Simulation summary

With PET-MAD-S 1.6 (machine-learned potential), we obtain for monoclinic Sc6As2PS3 (C2/m, #12) a bulk modulus of 86 GPa.

Calculations on tetragonal Ti-Ta-Al compound TiTa2Al4 (I4/mmm, #139) with PBEsol yield a bulk modulus of 138 GPa.

Calculations on rhombohedral ZrSiC2 (R3m, #160) with SevenNet-0 (machine-learned potential) (remark: doubtful: the cell is unstable against strain in DFT) yield a bulk modulus of 175 GPa.

Calculations on orthorhombic HfTeH2 (Pmn2_1, #31) with PBEsol yield a bulk modulus of 95 GPa.

With PBEsol, we obtain for tetragonal Hf-Ir-Ag compound HfIrAg2 (P4/mmm, #123) a bulk modulus of 170 GPa.

Calculations on Pb3Sc4O9 (R-3) with PBEsol yield a bulk modulus of 134 GPa.

With PET-OMat-S (machine-learned potential), we obtain for Sr2CoAuP (P4/mmm) a bulk modulus of 43 GPa.

Calculations on trigonal potassium rhodium sulfide KRhS2 (P-3m1, #164) with PBEsol yield a bulk modulus of 72 GPa.

Calculations on monoclinic Na2YBiTeSe3 (Pm, #6) with PBEsol yield a bulk modulus of 36 GPa.

Calculations on hexagonal Mo-Co-Ni compound Mo3Co2Ni (P-6m2, #187) with SevenNet-0 (machine-learned potential) yield a bulk modulus of 257 GPa.

With PET-OMAD-S (machine-learned potential), we obtain for SnPbGe3Si3 (Pm) a bulk modulus of 60 GPa.

Calculations on monoclinic WMo2STe4Se (Cm, #8) with rVV10 yield a bulk modulus of 40 GPa.

With PBEsol, we obtain for tetragonal magnesium indium selenide (P-42m, #111) a bulk modulus of 33 GPa.

With PBEsol, we obtain for monoclinic ordered Co4Sn0.5Ge0.5 (C2/m, #12) a bulk modulus of 162 GPa.

With PET-MAD-S 1.6 (machine-learned potential), we obtain for cubic W-Pt-Al compound W6PtAl (Pm-3, #200) a bulk modulus of 240 GPa.

Calculations on hexagonal Ti-Pt-Au-In compound Ti2PtAuIn2 (P-6m2, #187) with PBEsol yield a bulk modulus of 145 GPa.